First-principles data

Within HSEsol, Ga2In4P3As3 (Cm, no. 8) is found to have a calculated smallest direct gap of 0.929 eV.